DFT results

crystal; space group; system; method; result
tetragonal tin monophosphide; -; -; BLYP; "density of states within about 0.2 eV of the Fermi level 0.263 states/eV per atom; mean Fermi velocity 12.88 10⁵ m/s"
Ta₄BC; I422, tetragonal; +4.5% shear strain between [001] and [100]; DFT-PBEsol; "density of states within about 0.2 eV of the Fermi level 0.498 states/eV per atom; energy relative to the unstrained cell 13.78 meV/atom; shear stress 7.416 GPa"